First-principles data

rhombohedral bismuth(III) selenide in R-3m, substitutional germanium impurity at the selenium site (GeSe), at the 6c position, 3 × Bi at ⟨d⟩ = 2.85 Å, under the growth limit most favourable to the dopant (Δμ_Ge = 0 eV, Δμ_Se = -0.73 eV, zero = pure element) / r2SCAN+rVV10 with HSE06 band edges (remark: not checked against measurements) / formation energy (charge +4, Fermi level at VBM): -0.31 eV / formation energy (charge +3, Fermi level at VBM): 0.13 eV / formation energy (charge +1, Fermi level at VBM): 1.46 eV / formation energy (charge 0, Fermi level at VBM): 1.52 eV / formation energy (charge -1, Fermi level at VBM): 2.09 eV / formation energy (charge -2, Fermi level at VBM): 2.75 eV
Ge4SeS3 in P-1, interstitial Cu, an ordered alloy, in the growth that favours it most, with chemical potentials relative to the elements of -0.37 eV for Cu / r2SCAN+rVV10 with HSE06 band edges (remark: a lower state may be missing; the defect may not keep this charge in a larger cell; not checked against measurements) / formation energy (charge +2, Fermi level at VBM): 0.69 eV